Computed values

Compound, Symmetry, Case, experiment, Theory, Remark, Ionization energy [eV]
ScAgP2Se6, P-31c, "sheet, 4 layers", -, r2SCAN+D3(BJ), -, 5.87
HgPbO3, R-3, "(11-20) surface, 5.8 Å film", -, r2SCAN meta-GGA, -, 7.07
Pt3TeS4Se, -, "neutral Te-on-Se antisite in a sheet, 36-atom cell", -, HISS, doubtful, 6.08
aragonite (calcium carbonate), -, "(001)-oriented surface, 15.9 Å thick", -, HSE06 hybrid DFT, -, 6.20
(100) Mg2AgAlSe4 surface, I-42m, 14.9 Å thick, -, HSE06 hybrid DFT, -, 6.52
(110) α-sodium metavanadate surface, -, 13.8 Å thick, -, WC, -, 6.74
(010) Ag2ClBr surface, Fmm2, 11.8 Å thick, -, HSE06 hybrid DFT, -, 7.01
PdSnSe4, -, sheet, -, HSE06 hybrid DFT, -, 6.19
Na2HOBr, P21/m, "(010) surface, 5.6 Å film", -, HSE06 hybrid DFT, -, 6.09
(100) In2Ga2S3Se3 surface, C2, 19.0 Å thick, -, mBEEF, -, 6.23
(010) TiVO4 surface, P2_1/m, 11.0 Å thick, -, LDA+U, -, 5.66
(110) KBaSb surface, F-43m, 17.3 Å thick, -, HISS, -, 3.44
iron trialuminide (FeAl3), P4_2/mnm, "(001)-oriented surface, 12.6 Å thick", -, r2SCAN meta-GGA, -, 3.98
(100) K3OBr surface, P4/mbm, 10.9 Å thick, -, r2SCAN meta-GGA, -, 1.55
(11-20) Cs2LiCrBr6 surface, P-3m1, 11.2 Å thick, -, HSE12s, -, 6.99
(11-20) MgBeSe2 surface, P3m1, 11.6 Å thick, -, PBEsol+D3(BJ), -, 5.82
MgSn4ZnO6, -, "neutral Zn-on-Sn antisite (site 2 of 4) in a sheet, supercell size: 36 atoms", -, r2SCAN meta-GGA, doubtful, 5.31
Cd2SSe, Pmmn, "(100) surface, 9.7 Å film", -, HISS, -, 5.52
(010) K2Li2HfSe4 surface, C2/m, 6.0 Å thick, -, GGA-PBEsol, -, 3.19
(010) Na5Cl4Br surface, C2/m, 6.0 Å thick, -, HSE06 hybrid DFT, -, 6.75
(11-20) Mg2PbS3 surface, P-3m1, 5.7 Å thick, -, HLE17, -, 5.50
SrHgO2, -, "(11-20) film, about 12 Å thick, with Zn for the outermost Hg", -, HSE06 hybrid DFT, -, 5.33
LiI, Fm-3m, "(110) surface, 6.3 Å film", LiI (Fm-3m): ionisation energy 7.3 eV (photoemission threshold), sX-LDA, -, 6.15
(010) Cr2Ag2SbS6 surface, C2/m, 10.7 Å thick, -, HISS, -, 5.36
(100) KHI2 surface, I4/mcm, 7.9 Å thick, -, HSE06 hybrid DFT, -, 6.85
BaCaAsF, -, "(101) film, ca. 8 Å thick, in the ordered crystal's own setting, outermost Ca sites occupied by Pb", -, sX-LDA, -, 4.01
(110) Fr2NiCl6 surface, Fm-3m, 3.6 Å thick, -, r2SCAN meta-GGA, -, 6.75
(010) AgInTiS3 surface, Cmcm, 22.7 Å thick, -, r2SCAN meta-GGA, -, 4.39
(11-20) GaSiO3 surface, P-31m, 4.7 Å thick, -, r2SCAN meta-GGA, "doubtful: the cells may differ in a second way, such as a distortion that only some of them made, so their differences needn't come from the stated change", 7.38
HfSSe, -, "neutral Se-on-Hf antisite (next to 2 S and 4 Se) in a sheet, supercell size: 36 atoms", -, HSE06 hybrid DFT, -, 6.61
BaSn2O3, Imma, "(001) surface, 15.4 Å film", -, r2SCAN meta-GGA, -, 4.46
(110) UTi2O6 surface, C2/m, 3.4 Å thick, -, r2SCAN meta-GGA, -, 4.68